Computed values

With HSE06, we obtain for a defect pair of Ba on the Hf site and S on the O site in baddeleyite-type HfO2 (charge-state-specific ground-state geometry) (remark: not checked against measurements) a lowest principal value of the defect elastic dipole, q = +2, Fermi energy at the valence-band maximum (expansion positive) of 19.9 eV, an intermediate principal value of the elastic dipole tensor (positive = expansive) for charge state +2, Fermi level at the VBM of 28.9 eV and a maximum principal elastic dipole, charge +2, E_F − E_VBM = 0 (positive for expansion) of 37.8 eV.
Calculations on S in an interstitial position in theta-Al2O3 (ground-state configuration along the migration path) with HSE06 (remark: not checked against measurements) yield a lowest principal value of the defect elastic dipole, q = -2, Fermi energy at the valence-band maximum (expansion positive) of 2.9 eV, an intermediate principal value of the elastic dipole tensor (positive = expansive) for charge state -2, Fermi level at the VBM of 30.5 eV and a maximum principal elastic dipole, charge -2, E_F − E_VBM = 0 (positive for expansion) of 44.5 eV.